Simulation summary

compound & space group & system & functional & γ$_{surf}$ [J/m2] \\
\hline
OsCu$_2$Zn$_3$ & Cmmm & (511) facet & r²SCAN & 1.6 \\
L21 Fe$_2$TiAl & - & (100) facet & r²SCAN & 2.0 \\